First-principles data

Ru(0001) (clean surface), reaction MoO2Cl2 → MoO2Cl* + Cl* at a full inhibitor layer of aniline (bound by aniline → C6H6N* + ½ H2; 1.9 per nm²), less one molecule per cell,, simulation cell cross-section 1.57 nm² | r2SCAN+rVV10 (remark: not checked against measurements) | energy of the adsorbed products relative to the separated reactants: -3.97 eV